Calculated properties

* podlesnoite (BaCa2(CO3)2F2), species: H2O: r2SCAN meta-GGA negative of the reaction energy for H2O uptake 0.65 eV per molecule, relative mass taken up as H2O in the first step 0.00 %